Simulation summary

We ran r2SCAN+rVV10 on one Ne atom in amorphous phase of MgSiO3 (remark: not checked against measurements; a learned potential made the glass; in some cells counted from a lower form of the glass) and found that its permeation energy barrier ΔE_perm (top of the easiest pathway through the glass, with the free gas as zero), median value for 5 cells is 1.63 eV, its permeation barrier including zero-point energy, from the gas phase to the top of the easiest path through the glass (median over 5 cells) is 1.66 eV, its median percolation barrier for diffusion through 5 glass cells, each measured from its deepest site is 1.54 eV and its zero-point-corrected migration barrier (maximum along the most favorable pathway through the glass, referenced to the deepest site, median of 5 simulation cells) is 1.55 eV.